Relaxed structures from a DFT study of an ordered monolayer of the alkene C8H7F9 (Si-H* + R-CH=CH2 → Si-CH2CH2R*, R = 1H,1H,2H,2H-perfluorohexyl) on Si(111), with one H on each top Si atom

They can include metastable forms, forms that only their symmetry keeps from distorting, and reference structures, such as a clean host or a free molecule. Many lattices were held, and may come from another functional. Learned potentials proposed many of the starting structures, and made any amorphous part.

A slab (16 C, 18 F, 24 H and 30 Si atoms), relaxed in rev-vdW-DF2 with the first 15 atoms held:
88
Lattice="-7.6874 6.6574 0 -5.7655 -3.3287 0 0 0 42" pbc="T T F"
H -3.844 -2.219 1
H -9.609 1.11 1
H -5.766 1.11 1
H -1.922 1.11 1
H -7.687 4.438 1
Si -3.844 -2.219 2.496
Si -9.609 1.11 2.496
Si -5.766 1.11 2.496
Si -1.922 1.11 2.496
Si -7.687 4.438 2.496
Si -7.687 0 3.28
Si -3.844 0 3.28
Si 0 0 3.28
Si -9.609 3.329 3.28
Si -5.766 3.329 3.28
Si -5.771 -3.32 5.636
Si -7.682 -0.001 5.643
Si -3.856 -0.014 5.645
Si -9.601 3.333 5.63
Si -5.771 3.325 5.63
Si -1.919 -1.108 6.43
Si -11.526 2.223 6.389
Si -7.689 2.22 6.442
Si -3.844 2.215 6.404
Si -5.777 -1.117 6.486
Si -11.535 2.214 8.726
Si -3.831 2.207 8.747
Si -1.913 -1.098 8.786
Si -7.694 2.236 8.807
Si -5.788 -1.132 8.876
Si -9.624 1.093 9.519
Si -11.503 4.417 9.543
Si -5.758 1.125 9.554
Si -1.967 1.09 9.648
Si -7.672 4.465 9.575
H -9.668 1.048 11.03
H -11.424 4.355 11.05
H -5.731 1.189 11.066
C -2.316 0.971 11.538
H -6.294 4.268 11.54
C -7.361 4.558 11.454
H -3.421 0.969 11.596
H -7.39 5.625 11.741
H -2.009 -0.032 11.889
H -8.687 2.859 11.869
H -7.41 -0.307 11.97
H -5.429 -1.861 12.253
C -8.197 3.686 12.41
C -7.51 -1.282 12.483
H -9.014 4.278 12.86
H -6.541 2.459 13.005
C -6.165 -1.717 13.063
H -8.216 -1.118 13.314
H -6.305 -2.7 13.549
C -7.315 3.071 13.504
H -5.294 0.215 13.622
H -6.303 4.998 13.774
F -3.417 -1.643 13.903
C -5.608 -0.731 14.095
H -7.903 2.39 14.138
F -4.447 3.264 14.123
C -6.639 4.138 14.378
C -4.416 -1.322 14.814
H -6.369 -0.487 14.853
C -5.417 3.59 15.068
H -7.331 4.52 15.141
F -3.366 0.754 15.244
F -4.768 -2.503 15.444
F -10.153 2.371 15.367
F -5.715 2.424 15.746
F -9.284 5.359 15.822
C -3.793 -0.383 15.891
F -8.305 0.401 15.963
C -10.53 1.254 16.077
C -2.586 -0.942 16.703
F -4.776 -0.045 16.78
C -9.283 0.743 16.862
F -5.718 4.948 16.991
F -1.459 1.148 17.123
F -8.222 2.877 17.224
F -10.669 4.613 17.4
F -3.861 2.968 17.586
C -1.934 0.039 17.733
C -8.637 1.758 17.862
F -8.585 6.059 18.326
F -7.562 1.166 18.432
F -2.819 0.405 18.683
F -9.506 2.104 18.835

A slab (16 C, 18 F, 24 H and 30 Si atoms), relaxed in rev-vdW-DF2 with the first 15 atoms held:
88
Lattice="-7.6874 6.6574 0 -5.7655 -3.3287 0 0 0 42" pbc="T T F"
H -3.844 -2.219 1
H -9.609 1.11 1
H -5.766 1.11 1
H -1.922 1.11 1
H -7.687 4.438 1
Si -3.844 -2.219 2.496
Si -9.609 1.11 2.496
Si -5.766 1.11 2.496
Si -1.922 1.11 2.496
Si -7.687 4.438 2.496
Si -7.687 0 3.28
Si -3.844 0 3.28
Si 0 0 3.28
Si -9.609 3.329 3.28
Si -5.766 3.329 3.28
Si -7.695 0.004 5.633
Si -3.832 -0.003 5.635
Si -9.611 3.335 5.64
Si -5.765 3.324 5.64
Si -7.691 6.648 5.637
Si -5.764 -1.107 6.388
Si -11.528 2.217 6.43
Si -7.693 2.222 6.433
Si -3.842 2.212 6.436
Si -9.606 5.547 6.467
Si -5.786 -1.114 8.724
Si -1.917 -1.106 8.844
Si -11.54 2.215 8.788
Si -7.699 2.235 8.791
Si -3.838 2.199 8.797
Si -3.878 -2.211 9.537
Si -9.613 1.094 9.546
Si -5.781 1.097 9.53
Si -1.904 1.123 9.599
Si -7.67 4.442 9.62
H -3.991 -2.204 11.042
H -5.804 1.07 11.041
H -9.614 1.052 11.06
C -1.677 1.306 11.488
C -7.579 4.367 11.534
H -6.984 -1.025 11.637
H -9.43 3.233 11.579
H -0.901 0.58 11.802
H -6.828 3.592 11.785
H -7.184 5.322 11.931
H -3.689 1.897 12.052
H -9.601 4.901 12.117
C -8.932 4.023 12.172
H -3.352 0.184 12.331
C -2.906 1.193 12.394
H -10.555 2.203 13.509
C -8.835 3.543 13.62
H -8.094 2.726 13.688
H -7.782 -0.809 13.833
C -2.522 1.536 13.837
C -10.195 3.043 14.129
H -10.951 3.845 14.082
H -1.769 0.819 14.207
H -8.47 4.358 14.268
F -4.637 -0.541 14.418
H -4.568 2.104 14.359
C -3.688 1.633 14.828
C -4.122 0.302 15.403
F -5.95 4.161 15.463
C -10.101 2.57 15.563
F -9.146 1.569 15.674
H -3.402 2.266 15.681
F -6.297 1.084 15.899
F -12.436 2.887 15.881
F -3.05 -0.364 15.957
C -11.429 1.995 16.145
F -6.38 -1.593 16.298
F -9.697 3.607 16.374
C -5.22 0.474 16.499
C -5.739 -0.806 17.218
F -4.72 1.314 17.46
F -4.685 -1.492 17.74
C -11.432 1.678 17.678
F -7.251 3.199 17.686
F -10.435 0.781 17.935
F -7.818 0.144 17.958
F -8.034 5.23 18.037
C -6.989 4.399 18.248
C -6.749 -0.562 18.387
F -11.189 2.818 18.383
F -7.181 -1.764 18.837
F -6.165 0.097 19.41
F -6.838 4.225 19.581

A slab (16 C, 18 F, 24 H and 30 Si atoms), relaxed in rev-vdW-DF2 with the first 15 atoms held:
88
Lattice="-7.6874 6.6574 0 -5.7655 -3.3287 0 0 0 42" pbc="T T F"
H -3.844 -2.219 1
H -9.609 1.11 1
H -5.766 1.11 1
H -1.922 1.11 1
H -7.687 4.438 1
Si -3.844 -2.219 2.496
Si -9.609 1.11 2.496
Si -5.766 1.11 2.496
Si -1.922 1.11 2.496
Si -7.687 4.438 2.496
Si -7.687 0 3.28
Si -3.844 0 3.28
Si 0 0 3.28
Si -9.609 3.329 3.28
Si -5.766 3.329 3.28
Si -7.696 0.005 5.638
Si -3.832 -0.004 5.638
Si -0.008 -0.004 5.633
Si -9.61 3.342 5.637
Si -5.763 3.32 5.639
Si -5.765 -1.108 6.398
Si -11.53 2.219 6.402
Si -7.697 2.227 6.433
Si -3.84 2.208 6.444
Si -1.917 -1.106 6.475
Si -5.786 -1.119 8.74
Si -11.548 2.214 8.745
Si -7.711 2.241 8.793
Si -3.841 2.196 8.811
Si -1.908 -1.099 8.857
Si -3.862 -2.228 9.527
Si -9.634 1.099 9.531
Si -5.798 1.097 9.518
Si -1.905 1.13 9.636
Si -7.659 4.449 9.627
H -9.682 1.065 11.04
H -5.872 1.071 11.024
H -11.613 4.374 11.037
C -1.593 1.246 11.527
C -7.438 4.467 11.531
H -6.284 -2.327 11.627
H -6.375 4.225 11.731
H -7.445 -1.018 11.822
H -8.153 2.466 11.907
H -7.587 5.502 11.892
H -2.702 -0.586 11.967
H -4.148 1.615 12.125
H -9.405 3.701 12.061
C -8.341 3.489 12.284
C -2.423 0.359 12.47
H -4.992 -0.68 12.831
C -3.689 1.068 12.966
H -1.805 0.069 13.333
C -4.771 0.14 13.536
H -5.706 0.703 13.69
H -3.418 1.83 13.718
C -8.136 3.488 13.801
H -8.828 1.434 13.991
H -7.076 3.279 14.035
H -8.368 4.48 14.224
H -10.095 2.657 14.259
C -9.031 2.422 14.44
F -5.521 -2.567 14.731
F -3.256 -1.252 14.761
C -4.404 -0.475 14.87
F -6.73 -0.797 15.303
C -5.51 -1.401 15.469
F -4.136 0.513 15.789
F -9.482 0.016 15.902
C -8.837 2.299 15.936
F -7.519 1.99 16.234
F -11.046 1.536 16.321
C -9.738 1.194 16.565
F -9.123 3.493 16.556
F -7.801 5.899 16.949
C -5.343 -1.748 16.985
F -4.045 -2.099 17.224
F -1.778 0.655 17.213
C -6.244 -2.913 17.504
F -5.649 -0.641 17.717
F -4.994 2.163 18.02
C -9.569 0.924 18.093
F -8.352 0.339 18.297
C -4.889 3.315 18.717
F -6.094 3.924 18.746
F -6.108 -3.007 18.844
F -9.612 2.102 18.781
F -4.527 3.019 19.987

A slab (8 C, 9 F, 13 H and 18 Si atoms), relaxed in rev-vdW-DF2 with the first 9 atoms held:
48
Lattice="-5.7655 3.3287 0 -5.7655 -3.3287 0 0 0 42" pbc="T T F"
H -3.844 -2.219 1
H -5.766 1.11 1
H -1.922 1.11 1
Si -3.844 -2.219 2.496
Si -5.766 1.11 2.496
Si -1.922 1.11 2.496
Si -7.687 0 3.28
Si -3.844 0 3.28
Si 0 0 3.28
Si -5.766 -3.32 5.631
Si -7.682 0.004 5.639
Si -3.852 -0.01 5.64
Si -1.915 -1.099 6.426
Si -3.845 2.216 6.398
Si -5.775 -1.115 6.465
Si -3.819 2.204 8.739
Si -5.776 -1.129 8.843
Si -1.901 -1.087 8.78
Si -9.572 1.094 9.504
Si -5.747 1.116 9.541
Si -1.947 1.104 9.644
H -9.48 1.059 11.001
H -5.736 1.141 11.053
H -3.409 0.763 11.539
C -2.363 1.128 11.521
H -8.182 -1.139 11.832
H -5.361 -2.185 12.053
H -1.33 -0.691 12.145
C -1.542 0.321 12.536
C -6.004 -2.322 12.938
H -6.225 -1.316 13.331
F -8.853 0.918 13.333
H -2.157 0.171 13.442
H -5.028 2.506 13.618
C -11.023 0.188 13.998
C -9.719 0.827 14.414
F -4.155 -1.21 14.866
H -0.114 0.065 14.9
F -6.72 0.534 14.866
F -8.793 -1.249 15.095
C -8.965 0.044 15.532
C -7.562 0.593 15.945
F -7.677 1.898 16.335
F -9.76 0.017 16.648
F -6.701 -1.485 16.812
C -6.851 -0.173 17.11
F -5.625 0.371 17.292
F -7.547 -0.064 18.261

A slab (8 C, 9 F, 13 H and 18 Si atoms), relaxed in rev-vdW-DF2 with the first 9 atoms held:
48
Lattice="-5.7655 3.3287 0 -5.7655 -3.3287 0 0 0 42" pbc="T T F"
H -3.844 -2.219 1
H -5.766 1.11 1
H -1.922 1.11 1
Si -3.844 -2.219 2.496
Si -5.766 1.11 2.496
Si -1.922 1.11 2.496
Si -7.687 0 3.28
Si -3.844 0 3.28
Si 0 0 3.28
Si -5.766 -3.319 5.631
Si -7.68 -0.009 5.64
Si -3.851 0.005 5.64
Si -9.618 -1.098 6.428
Si -7.688 2.217 6.398
Si -5.757 -1.114 6.465
Si -1.947 -1.123 8.739
Si -9.632 -1.084 8.783
Si -5.757 -1.126 8.843
Si -5.786 1.118 9.542
Si -1.96 1.096 9.505
Si -9.586 1.109 9.645
H -2.05 1.058 11.002
H -5.797 1.142 11.055
H -8.129 0.785 11.55
C -9.176 1.146 11.523
H -3.363 -1.118 11.826
H -6.177 -2.151 12.053
H -10.216 -0.667 12.147
C -10.001 0.344 12.536
C -5.537 -2.296 12.938
H -5.315 -1.294 13.34
F -2.687 0.963 13.331
H -9.388 0.191 13.443
H -6.524 2.531 13.597
C -0.524 0.207 13.988
C -1.825 0.847 14.413
H -5.669 -3.258 14.889
F -7.384 -1.199 14.889
F -4.824 0.595 14.869
F -2.777 -1.231 15.041
C -2.586 0.047 15.513
C -3.98 0.603 15.947
F -3.845 1.891 16.382
F -1.789 -0.021 16.625
F -4.868 -1.491 16.741
C -4.701 -0.193 17.086
F -5.918 0.36 17.289
F -4.002 -0.134 18.239

A slab (8 C, 9 F, 13 H and 18 Si atoms), relaxed in rev-vdW-DF2 with the first 9 atoms held:
48
Lattice="-5.7655 3.3287 0 -5.7655 -3.3287 0 0 0 42" pbc="T T F"
H -3.844 -2.219 1
H -5.766 1.11 1
H -1.922 1.11 1
Si -3.844 -2.219 2.496
Si -5.766 1.11 2.496
Si -1.922 1.11 2.496
Si -7.687 0 3.28
Si -3.844 0 3.28
Si 0 0 3.28
Si -5.765 -3.322 5.632
Si -7.679 -0.012 5.639
Si -3.85 0.003 5.639
Si -9.616 -1.101 6.428
Si -7.687 2.215 6.398
Si -5.757 -1.116 6.465
Si -7.714 2.201 8.739
Si -9.632 -1.087 8.786
Si -5.759 -1.13 8.842
Si -5.786 1.113 9.543
Si -1.959 1.089 9.507
Si -9.589 1.108 9.648
H -2.041 1.049 11.005
H -5.793 1.134 11.056
C -9.182 1.155 11.526
H -8.148 0.759 11.555
H -3.332 -1.108 11.816
H -6.178 -2.027 12.084
H -10.278 -0.615 12.178
C -10.029 0.394 12.553
C -5.54 -2.205 12.964
H -5.283 -1.216 13.377
F -2.702 1.087 13.357
H -9.415 0.233 13.458
H -6.558 2.635 13.612
C -0.545 0.306 14.008
C -1.836 0.963 14.435
H -5.693 -3.172 14.909
F -7.374 -1.085 14.907
F -4.854 0.678 14.898
F -2.809 -1.102 15.079
C -2.607 0.178 15.54
C -3.998 0.749 15.964
F -3.868 2.06 16.328
F -1.813 0.112 16.654
F -4.832 -1.312 16.889
C -4.698 0.009 17.152
F -5.929 0.542 17.322
F -4.002 0.159 18.298

A slab (16 C, 18 F, 28 H and 42 Si atoms), relaxed in rev-vdW-DF2 with the first 21 atoms held:
104
Lattice="-9.6092 9.9862 0 -5.7655 -3.3287 0 0 0 42" pbc="T T F"
H -3.844 -2.219 1
H -9.609 1.11 1
H -5.766 1.11 1
H -1.922 1.11 1
H -11.531 4.438 1
H -7.687 4.438 1
H -9.609 7.767 1
Si -3.844 -2.219 2.496
Si -9.609 1.11 2.496
Si -5.766 1.11 2.496
Si -1.922 1.11 2.496
Si -11.531 4.438 2.496
Si -7.687 4.438 2.496
Si -9.609 7.767 2.496
Si -7.687 0 3.28
Si -3.844 0 3.28
Si 0 0 3.28
Si -9.609 3.329 3.28
Si -5.766 3.329 3.28
Si -11.531 6.657 3.28
Si -7.687 6.657 3.28
Si -7.689 0.001 5.635
Si -3.834 0.003 5.631
Si -9.607 3.335 5.639
Si -5.756 3.321 5.638
Si -15.372 6.656 5.63
Si -11.515 6.656 5.643
Si -7.687 6.653 5.64
Si -5.762 -1.104 6.401
Si -1.921 -1.106 6.431
Si -7.69 2.224 6.424
Si -5.764 5.544 6.422
Si -13.449 5.552 6.415
Si -3.838 2.214 6.452
Si -9.601 5.546 6.473
Si -5.771 -1.112 8.744
Si -1.926 -1.091 8.789
Si -7.696 2.236 8.777
Si -3.829 2.204 8.822
Si -5.78 5.532 8.774
Si -13.457 5.56 8.766
Si -9.593 5.543 8.855
Si -3.853 -2.206 9.54
Si -9.613 1.112 9.546
Si -5.785 1.103 9.539
Si -11.555 4.429 9.539
Si -1.891 1.114 9.606
Si -7.671 4.427 9.643
Si -9.613 7.796 9.555
H -3.886 -2.203 11.047
H -11.637 4.396 11.044
H -9.605 1.122 11.055
H -5.829 1.076 11.05
H -9.584 7.886 11.06
C -1.667 1.176 11.508
C -7.423 4.312 11.543
H -6.836 -1.243 11.716
H -6.663 3.518 11.673
H -1.028 0.321 11.8
H -9.335 3.308 11.935
H -6.932 5.245 11.88
H -9.745 5.797 11.855
H -3.597 2.027 12.003
H -3.516 0.274 12.232
C -2.942 1.213 12.355
C -8.65 4.023 12.429
C -9.405 5.304 12.781
F -11.738 6.994 12.85
H -11.332 4.37 13.198
H -8.716 6.011 13.275
H -8.321 3.526 13.36
F -4.509 3.618 13.537
C -10.616 5.052 13.685
C -2.614 1.417 13.839
F -4.539 -2.261 13.939
H -7.686 -1.059 13.951
C -11.336 6.342 14.008
H -2.071 0.533 14.21
F -13.409 5.206 14.302
H -4.705 1.047 14.374
F -6.433 5.233 14.497
H -10.311 4.588 14.638
C -3.846 1.64 14.732
F -10.492 7.209 14.677
C -4.261 3.095 14.799
C -12.612 6.158 14.886
F -6.551 2.566 15.103
C -13.492 7.433 15.103
F -9.013 0.533 15.345
F -3.088 -1.489 15.433
C -5.548 3.332 15.648
C -6.074 4.8 15.746
H -3.642 1.324 15.767
F -9.607 9.58 16.027
F -12.216 5.69 16.114
C -4.965 -2.664 16.225
F -5.732 -1.543 16.191
F -10.852 2.286 16.221
F -8.345 4.201 16.299
F -7.728 6.293 16.559
C -7.32 5.007 16.671
F -5.31 2.884 16.922
F -14.009 7.234 17.446
F -7.017 4.76 17.961

A slab (16 C, 18 F, 28 H and 42 Si atoms), relaxed in rev-vdW-DF2 with the first 21 atoms held:
104
Lattice="-9.6092 3.3287 0 -7.6873 -6.6574 0 0 0 42" pbc="T T F"
H -9.609 -5.548 1
H -15.375 -2.219 1
H -11.531 -2.219 1
H -7.687 -2.219 1
H -3.844 -2.219 1
H -9.609 1.11 1
H -5.766 1.11 1
Si -9.609 -5.548 2.496
Si -15.375 -2.219 2.496
Si -11.531 -2.219 2.496
Si -7.687 -2.219 2.496
Si -3.844 -2.219 2.496
Si -9.609 1.11 2.496
Si -5.766 1.11 2.496
Si -13.453 -3.329 3.28
Si -9.609 -3.329 3.28
Si -5.766 -3.329 3.28
Si -11.531 0 3.28
Si -7.687 0 3.28
Si -3.844 0 3.28
Si 0 0 3.28
Si -13.451 -3.323 5.63
Si -9.609 -3.328 5.634
Si -5.769 -3.326 5.635
Si -11.526 0.006 5.642
Si -7.696 -0.005 5.642
Si -3.843 0.004 5.637
Si -9.612 3.324 5.635
Si -11.532 -4.432 6.421
Si -7.689 -4.446 6.42
Si -13.452 -1.103 6.416
Si -5.766 -1.106 6.426
Si -7.682 2.219 6.417
Si -9.617 -1.121 6.458
Si -1.925 -1.104 6.45
Si -7.699 -4.463 8.772
Si -11.525 -4.412 8.773
Si -13.435 -1.102 8.765
Si -9.618 -1.138 8.832
Si -5.76 -1.101 8.781
Si -1.923 -1.092 8.82
Si -7.667 2.22 8.769
Si -15.362 -2.215 9.523
Si -7.662 -2.248 9.539
Si -9.587 1.106 9.522
Si -9.629 -5.527 9.606
Si -11.559 -2.218 9.638
Si -3.851 -2.22 9.558
Si -5.748 1.117 9.551
H -7.598 -2.314 11.042
H -15.348 -2.221 11.033
H -9.525 1.122 11.021
H -3.894 -2.222 11.068
H -5.743 1.134 11.059
C -9.67 -5.379 11.518
C -11.831 -2.278 11.539
H -9.283 -4.365 11.739
H -12.92 -2.439 11.652
H -10.726 -5.385 11.847
H -11.565 -0.12 11.847
H -0.267 -0.053 11.77
H -11.359 -3.192 11.935
H -9.303 -1.257 11.861
H -1.803 -0.708 12.344
C -1.199 0.216 12.302
C -11.387 -1.069 12.386
F -7.234 -0.347 12.702
C -9.913 -1.174 12.775
H -9.576 0.961 13.063
H -6.485 -5.503 13.153
H -7.568 -4.098 13.166
H -9.756 -2.108 13.346
H -12.004 -1.022 13.299
C -9.409 0.014 13.603
C -8.513 -6.002 13.726
C -7.324 -5.034 13.695
F -7.301 2.163 13.653
C -7.927 -0.118 13.881
F -5.073 0.246 14.094
H -9.381 -5.534 14.223
F -12.436 -3.728 14.217
F -5.556 -2.858 14.164
H -0.553 -0.225 14.329
F -14.137 -1.464 14.49
H -9.933 0.08 14.57
C -7.268 1.12 14.554
F -7.693 -1.201 14.707
C -5.449 -3.919 15.023
C -5.792 0.924 15.043
C -6.824 -4.658 15.073
F -3.336 -1.848 15.343
C -12.684 -4.427 15.351
F -8.025 1.469 15.638
F -7.735 -3.854 15.728
F -11.492 -4.763 15.901
F -16.258 -2.453 15.857
F -12.123 -0.427 16.059
F -13.357 -3.646 16.219
F -5.809 0.194 16.192
C -3.436 -2.792 16.309
C -4.879 -3.4 16.38
F -5.704 -2.432 16.864
F -14.436 -1.096 17.279
F -3.143 -2.223 17.497

A slab (16 C, 18 F, 28 H and 42 Si atoms), relaxed in rev-vdW-DF2 with the first 21 atoms held:
104
Lattice="-9.6092 9.9862 0 -5.7655 -3.3287 0 0 0 42" pbc="T T F"
H -3.844 -2.219 1
H -9.609 1.11 1
H -5.766 1.11 1
H -1.922 1.11 1
H -11.531 4.438 1
H -7.687 4.438 1
H -9.609 7.767 1
Si -3.844 -2.219 2.496
Si -9.609 1.11 2.496
Si -5.766 1.11 2.496
Si -1.922 1.11 2.496
Si -11.531 4.438 2.496
Si -7.687 4.438 2.496
Si -9.609 7.767 2.496
Si -7.687 0 3.28
Si -3.844 0 3.28
Si 0 0 3.28
Si -9.609 3.329 3.28
Si -5.766 3.329 3.28
Si -11.531 6.657 3.28
Si -7.687 6.657 3.28
Si -7.689 0.002 5.636
Si -3.84 0.002 5.634
Si -9.602 3.336 5.638
Si -5.754 3.318 5.64
Si -11.516 6.649 5.64
Si -15.369 6.659 5.631
Si -7.689 6.656 5.638
Si -5.769 -1.105 6.416
Si -7.688 2.223 6.43
Si -5.764 5.547 6.405
Si -13.449 5.552 6.425
Si -11.53 8.874 6.407
Si -3.833 2.213 6.458
Si -9.6 5.546 6.474
Si -5.781 5.541 8.749
Si -5.785 -1.111 8.765
Si -1.925 -1.096 8.752
Si -7.693 2.241 8.786
Si -3.824 2.203 8.832
Si -13.456 5.563 8.779
Si -9.592 5.547 8.857
Si -3.851 -2.194 9.533
Si -9.623 1.12 9.531
Si -5.779 1.108 9.543
Si -11.55 4.427 9.543
Si -1.9 1.087 9.615
Si -7.661 4.438 9.635
Si -9.62 7.799 9.552
H -3.868 -2.164 11.038
H -9.655 1.154 11.041
H -11.616 4.364 11.048
H -5.794 1.09 11.052
H -9.616 7.893 11.056
C -1.663 0.905 11.504
C -7.36 4.345 11.527
H -0.613 0.577 11.613
H -6.6 3.549 11.641
H -7.639 -0.252 11.793
H -6.86 5.282 11.84
H -9.714 5.78 11.819
H -2.271 0.048 11.854
H -9.235 3.318 12.002
H -4.09 1.906 12.279
C -7.704 -1.186 12.382
C -8.557 4.069 12.453
F -11.881 6.752 12.652
C -9.338 5.345 12.76
C -3.311 2.052 13.048
H -6.929 -1.101 13.164
H -9.569 0.841 13.225
H -8.66 6.095 13.203
H -11.173 4.304 13.298
H -8.194 3.626 13.398
H -3.334 1.157 13.694
C -10.52 5.096 13.7
F -14.463 7.039 13.681
C -3.64 3.295 13.879
C -11.362 6.34 13.875
F -5.915 2.572 13.962
F -5.958 5.181 14.415
F -10.605 7.389 14.357
F -13.184 4.959 14.542
F -3.485 -1.49 14.644
H -8.576 0.218 14.561
C -4.876 3.086 14.724
H -10.177 4.768 14.696
C -12.573 6.153 14.837
C -13.673 7.264 14.774
C -5.404 4.389 15.398
F -6.056 -1.858 15.749
F -4.634 2.166 15.728
F -10.105 1.743 15.926
F -8.158 5.778 15.919
C -5.003 -2.668 16.024
F -12.092 6.077 16.118
F -7.365 3.233 16.16
F -9.316 9.414 16.319
C -6.459 4.191 16.533
C -7.275 5.473 16.899
F -4.355 -2.171 17.097
F -6.451 6.528 17.089
F -5.817 3.775 17.66
F -7.967 5.248 18.037
